Simulation summary

formula & symmetry & theory & magnetization M [μB per atom] \\
\hline
hexagonal Zr₆MnBi₂ & P-62m & r2SCAN & 0.00 \\
tetragonal AgCd₂AlTe₄ & I-42m & r2SCAN & 0.00 \\
rhombohedral ScAsO₃ & R3m & HSE06 & 0.00 \\
orthorhombic BaNi₂Si₂ & Cmcm & r2SCAN & 0.00 \\
tetragonal W₂MnB₂ & P4/mbm & r²SCAN+rVV10 & 0.00 \\
orthorhombic RbLiO & Pnma & HSE06 & 0.00 \\
monoclinic KBi₅S₈ & C2/m & HSE06 & 0.00 \\
MgGa2SnN4 & Pmn21 & r2SCAN & 0.00 \\
CoSeS & Pmn21 & r2SCAN & 0.33 \\
monoclinic Ca₄AsI₅ & C2/m & r2SCAN & 0.00 \\
tetragonal Sn₃Ge & P-4m2 & r2SCAN & 0.00 \\
K2Mg3SiP4 & C222 & r2SCAN & 0.00 \\
Ti4SiN3 & P63/mmc & PBEsol & 0.00 \\
La3Rh2In3 & P-62m & r2SCAN & 0.00 \\
monoclinic KNaCdO₂ & C2/c & r2SCAN & 0.00 \\
SrBeF4 & P21/c & r²SCAN+rVV10 & 0.00 \\
GeAs4Te7 & P-3m1 & rev-vdW-DF2 & 0.00 \\
Ni3Sn-type La₃Al & P6₃/mmc & r2SCAN & 0.00 \\
rhombohedral Pd₃Se₈ & R-3 & r2SCAN & 0.00 \\
tetragonal Cu₂BeSnTe₄ & I-42m & r2SCAN & 0.00 \\
orthorhombic Mg₂PN₃ & Cmc2₁ & r²SCAN+rVV10 & 0.00 \\
trigonal CdPtSeO₆ & P-31c & r²SCAN+rVV10 & 0.00 \\
hexagonal ZrMn₆Ga₂Sn₄ & P6/mmm & r2SCAN & 1.57 \\
rhombohedral Ca₃MgO₄ & R-3m & r2SCAN & 0.00 \\